Simulation summary

Task: estimate the r2SCAN molecular dynamics result for the recoil ejection of AlF from the surface of fluorinated α-Al2O3 (1-102) with terminal and bridging F coverages of 8.2 and 8.2 nm⁻² (simulated at 0 K in a 1.22 nm² cell, one trajectory: AlF (3 Al-O and 2 Al-F bonds to the surface, Al 1.57 Å below the highest atom) kicked as a whole along the outward normal with 15.79 eV).
Answer: force pulling the AlF fragment back toward the surface at 58.6 fs 1.04 eV/Å, force pulling the AlF fragment back toward the surface at 70.55 fs 0.80 eV/Å, force pulling the AlF fragment back toward the surface at 83.02 fs 0.67 eV/Å and force pulling the AlF fragment back toward the surface at 95.68 fs 0.55 eV/Å